| formula | symmetry | theory | net moment [μB/atom] |
|---|---|---|---|
| L12 TaRh<sub>3</sub> | - | r²SCANh | 0.00 |
| CeVO<sub>4</sub> | #141 | r2SCAN | 0.17 |
| ZrCl<sub>3</sub> | #193 | vdW-DF-cx | 0.00 |
| filled skutterudite LaFe<sub>4</sub>Sb<sub>12</sub> | - | r²SCANh | 0.01 |